Calculated properties

- In3AgY [I4mm]: DFT (r2SCAN) plasma frequency 3.86 eV, vF,rms 8.36 ×10⁵ m/s, electrical resistivity times electron MFP 29.7 ×10⁻¹⁶ Ω m², plasma frequency along the direction where it is lowest 2.46 eV, maximum plasma frequency 4.40 eV, ρ0λ along the best axis 23.6 ×10⁻¹⁶ Ω m²
- In2BiTeO8 [Cmmm]: DFT (r2SCAN) plasma frequency 2.56 eV, vF,rms 5.49 ×10⁵ m/s, electrical resistivity times electron MFP 41.9 ×10⁻¹⁶ Ω m², plasma frequency along the direction where it is lowest 0.58 eV, maximum plasma frequency 4.12 eV, ρ0λ along the best axis 16.1 ×10⁻¹⁶ Ω m²